First-principles data

1. ordered ZrS0.5Te1.25Se0.25 (P1): DFT-LDA (remark: doubtful: it includes the strain energy of another functional's geometry) energy of mixing from Zr2SSe3 and Zr2STe3 in the Cm structure 1.474 meV/atom